Q: What does PBE give for tetragonal PdPb<sub>2</sub> in I4/mcm, no. 140 (biaxial ε<sub>∥</sub> = +0.5%, (001) plane)?
A: The density of states within about 0.2 eV of the Fermi energy is 0.514 states/eV per atom, the E<sub>strain</sub> is 0.369 meV/atom and the avg. in-plane stress (+ = tension) is 0.495 GPa.

Q: What does PBEsol give for tetragonal ordered CeTe<sub>0.5</sub>S<sub>0.5</sub> in P4/mmm, no. 123 (remark: doubtful)?
A: The density of states within about 0.2 eV of the Fermi energy is 3.216 states/eV per atom and the electron spin polarization in an energy window around E<sub>F</sub> is 62.92 %.

Task: estimate the PET-OMAD-S (machine-learned potential) result for orthorhombic Ta<sub>2</sub>Mo<sub>3</sub>Co<sub>3</sub> in Amm2, no. 38 (under 9 GPa).
Answer: average volume per atom 14 Å3/atom

Task: estimate the PBEsol result for Cd3SSeTe in P3m1 (remark: without LO-TO splitting).
Answer: highest Γ-point phonon frequency 280 cm^-1

Q: What does PBEsol give for tetragonal YScBN<sub>3</sub> in I4mm, no. 107?
A: The formation energy per atom is -0.8 eV atom⁻¹.

Task: estimate the PBE result for ZrNbCN in R3m (remark: doubtful: it includes the strain energy of another functional's geometry).
Answer: formation energy per atom -1.1 eV atom⁻¹

Task: estimate the PBE result for monoclinic TaMoN<sub>2</sub> in C2/m, no. 12 (uniaxial ε_[010] = -2.4%, ε<sub>⊥</sub> = 0).
Answer: ⟨d<sub>NN</sub>⟩ 2.180 Å, shortest Ta nearest-neighbour distance 2.173 Å and longest Ta bond length in the first coordination shell 2.236 Å

Task: estimate the LDA result for B2NP in R3m (remark: without LO-TO splitting).
Answer: highest Γ-point phonon frequency 1005 cm^-1

Task: estimate the HSE06 result for hexagonal ordered AlSe<sub>0.5</sub>S<sub>0.5</sub> in P-6m2, no. 187 (P-6m2 chemical order, 0% hetero-pairs).
Answer: calculated VBM–CBM gap 1.9 eV

Task: estimate the PW91 result for FeRu in Pm-3m.
Answer: bulk elastic modulus 224 GPa

Q: What does PBEsol give for rhombohedral PbBi<sub>2</sub>ZrO<sub>6</sub> in R32, no. 155?
A: The formation energy per atom is -1.6 eV atom⁻¹.

Task: estimate the PBE result for tetragonal RhCoAl<sub>2</sub> in P4/mmm, no. 123.
Answer: average volume per atom 13 Å3/atom

Task: estimate the PET-OMat-S (machine-learned potential) result for trigonal Cd<sub>6</sub>S<sub>3</sub>SeTe<sub>2</sub> in P3m1, no. 156 (+3% (11-20) biaxial strain, out-of-plane dimension fixed).
Answer: E<sub>strain</sub> 15.66 meV/atom and avg. in-plane stress (+ = tension) 2.619 GPa

Task: estimate the SevenNet-l3i5 (machine-learned potential) result for orthorhombic CdZnSnO<sub>4</sub> in Pmma, no. 51 (remark: without LO-TO splitting).
Answer: highest Γ-point phonon frequency 634 cm^-1

Q: What does SevenNet-l3i5+D3(BJ) (machine-learned potential) give for trigonal Sn<sub>3</sub>S<sub>5</sub>Se in P3m1, no. 156 (uniaxial ε_[0001] = +3%, ε<sub>⊥</sub> = 0)?
A: The E<sub>strain</sub> is 1.509 meV/atom and the σ<sub>uniaxial</sub> (tensile > 0) is 0.624 GPa.

Task: estimate the vdW-DF-cx result for monoclinic RuCoIr<sub>2</sub>Si<sub>8</sub> in P2/m, no. 10 ([010] axis strained uniaxially by +3%).
Answer: calculated VBM–CBM gap 0.0 eV

Task: estimate the PBEsol result for monoclinic HfSi<sub>3</sub>O<sub>8</sub> in P2/m, no. 10.
Answer: calculated E<sub>g</sub> (direct) 1.759 eV

Q: What does PBE give for monoclinic ordered Mg<sub>0.5</sub>Zn<sub>0.5</sub>WO<sub>4</sub> in P2, no. 3 (biaxial ε<sub>∥</sub> = +3%, (001) plane)?
A: The hole conductivity effective mass (directional harmonic mean) is 2.676 m0, the E<sub>strain</sub> is 11.22 meV/atom and the avg. in-plane stress (+ = tension) is 4.931 GPa.

Q: What does LDA give for orthorhombic Fe<sub>3</sub>NiO<sub>4</sub> in Pmmm, no. 47 (biaxial ε<sub>∥</sub> = -2%, (001) plane) (remark: doubtful)?
A: The net magnetic moment μ is 1.7 μB/atom.

Q: What does SevenNet-l3i5 (machine-learned potential) give for GaAlAsSb in R3m (remark: without LO-TO splitting)?
A: The highest Γ-point phonon frequency is 316 cm^-1.

Task: estimate the PBEsol result for Ruddlesden-Popper Ba2PbO4 in I4/mmm (remark: doubtful: it includes the strain energy of another functional's geometry).
Answer: formation energy per atom -2.1 eV atom⁻¹

Task: estimate the optB88-vdW result for trigonal Al<sub>2</sub>NP in P3m1, no. 156.
Answer: average volume per atom 15 Å3/atom

Q: What does SevenNet-l3i5 (machine-learned potential) give for orthorhombic ordered Ge<sub>0.375</sub>Si<sub>0.625</sub> in Amm2, no. 38?
A: The average volume per atom is 22 Å3/atom.

Q: What does PET-OMAD-S (machine-learned potential) give for TiPtSi in Pnma (+1.6% biaxial strain in the (001) plane) (remark: without LO-TO splitting)?
A: The highest Γ-point phonon frequency is 426 cm^-1.

Q: What does HSE06 give for a two-dimensional crystal of LiScCl<sub>4</sub>?
A: The calculated E<sub>g</sub> (direct) is 4.655 eV.

Task: estimate the rSCAN result for orthorhombic GeHf<sub>3</sub>O<sub>8</sub> in Cmmm, no. 65 (remark: doubtful: it includes the strain energy of another functional's geometry).
Answer: formation energy per atom -3.2 eV atom⁻¹

Task: estimate the PBE result for chalcopyrite BeSiN<sub>2</sub> ([001] axis strained uniaxially by +2.4%) (remark: without LO-TO splitting).
Answer: highest Γ-point phonon frequency 860 cm^-1

Task: estimate the PET-MAD-S 1.6 (machine-learned potential) result for trigonal Cd<sub>6</sub>S<sub>5</sub>Se in P3m1, no. 156.
Answer: Hill-averaged shear modulus G<sub>H</sub> 14.67 GPa, Hill Young's modulus E<sub>H</sub> 40.61 GPa, single-crystal elastic constant C11 79.92 GPa, single-crystal elastic constant C12 51.93 GPa, single-crystal elastic constant C13 43.91 GPa and single-crystal elastic constant C33 87.47 GPa

Q: What does LDA give for Nb3Si3C5 in Cm?
A: The density of states within about 0.4 eV of the Fermi energy is 0.194 states/eV per atom.

Q: What does PBEsol give for MoSi4C5 in P3m1?
A: The cell length a is 3.087 Å, the c-axis length is 13.09 Å, the density is 4.124 g/cm3, the ⟨d<sub>NN</sub>⟩ is 1.898 Å, the shortest Mo nearest-neighbour distance is 2.007 Å and the longest Mo bond length in the first coordination shell is 2.100 Å.

Task: estimate the MACE-MPA-0 (machine-learned potential) result for rhombohedral Hf<sub>2</sub>Fe<sub>4</sub>InAs in R-3m, no. 166.
Answer: formation energy per atom -0.1 eV atom⁻¹

Task: estimate the PBEsol result for trigonal Ga<sub>2</sub>AlAs<sub>3</sub> in P3m1, no. 156 (same cell size and shape as In<sub>2</sub>AlAs<sub>3</sub>) (remark: without LO-TO splitting).
Answer: highest Γ-point phonon frequency 305 cm^-1